DFT results

| Formula | Space group | System | Method | Remark | Result |
|---|---|---|---|---|---|
| m-HfO2(001) on a-SiO2 | - | O vacancy (charge -2; 5.9 Å into the monoclinic HfO2 from the interface; nearest its centre are Hf at 1.8 Å, Hf at 1.9 Å and Hf at 2.0 Å) in a stack | PBEsol on HSE06 geometries | atoms' shifts narrowly missed their lab check; one small model of the interface | change in O 1s binding energy on introducing the defect (initial-state model, 2-atom average for the lower-valued of 2 kinds of site 2.9 Å from the defect centre) -0.34 eV; defect-induced initial-state O 1s binding-energy shift for one atom 2.9 Å from the defect center (higher-valued of 2 site types at that distance) -0.29 eV; defect-induced O 1s BE shift without final-state effects (mean of 2 atoms 3.0 Å from the defect center) -0.36 eV; initial-state contribution to the defect-induced O 1s binding-energy shift of an atom 3.1 Å from the defect's center -0.36 eV; initial-state contribution to the defect-induced O 1s binding-energy shift of an atom 3.4 Å from the defect's center -0.39 eV; initial-state contribution to the defect-induced Hf 4f binding-energy shift of an atom 3.4 Å from the defect's center -0.40 eV |
| wurtzite GaN | No. 186 | Li–Mg defect pair (LiGa–MgGa), spin magnetic moments of 1 and 0 μB in charge states -2 and -3, respectively | DD-r²SCAN | the pair isn't bound at some charges; such values missed their lab check | reorganization energy in charge state -2, from the optimized geometry of charge state -3 0.71 eV; electron–phonon coupling strength (Huang–Rhys factor) in charge state -2, from the geometry of charge state -3 16; ħΩ (charge -2, -2/-3 configuration coordinate) 40 meV; reorganization energy in charge state -3, from the optimized geometry of charge state -2 0.81 eV; electron–phonon coupling strength (Huang–Rhys factor) in charge state -3, from the geometry of charge state -2 16; ħΩ (charge -3, -2/-3 configuration coordinate) 47 meV |